{"compound": "aluminum on the gallium site with added hydrogen near the interface of a-SiO2 on a-InGaZnO4", "system": "a-InGaZnO4 side of interface 1, d = 2.6 Å", "method": "r2SCAN", "remark": "one site in one model; this method missed its lab check", "bond length O-H (q = +1) [Å]": 1.007, "harmonic O-H stretching-mode wavenumber (q = +1) [1/cm]": 2891, "O-H stretch wavenumber with anharmonic correction, charge +1 [1/cm]": 2393, "harmonic O–D stretching frequency, charge state +1 [1/cm]": 2105, "anharmonic O–D stretching-mode wavenumber (q = +1) [1/cm]": 1855}